- InGaZnO4:Sc (R3m, 11.1% substitution on the Ga site, [Sc] = 1.4×10²¹ cm⁻³), Ga, Zn in separate layers, ordered array of neutral dopants, undoped-host r2SCAN cell, site point group Cs: r2SCAN (remark: not checked against measurements; the cell's shape limits the site symmetry) mean nearest-neighbor distance of Sc 2.028 Å, shortest nearest-neighbor distance of Sc 1.999 Å, longest nearest-neighbor distance of Sc 2.078 Å, displacement of Sc from the lattice site 0.03 Å, mean nearest-neighbor distance of the replaced atom in the undoped host 1.932 Å